Fr2 I6 K1 Sc1 (Fm-3m, No. 225) by r²SCAN+rVV10 => position of the highest-frequency peak in the iodine NQR spectrum 86.5 MHz
As2 Ba1 Cu1 Ti1 (I-4m2, No. 119) by DFT (r2SCAN) => position of the highest-frequency peak in the arsenic NQR spectrum 42.1 MHz
Ag1 Fr2 I6 Sb1 (Fm-3m, No. 225) by r²SCAN+rVV10 => position of the highest-frequency peak in the iodine NQR spectrum 253 MHz
Li1 O6 Ra2 Re1 (Fm-3m, No. 225) by DFT (r2SCAN) => position of the highest-frequency peak in the oxygen NQR spectrum 0.275 MHz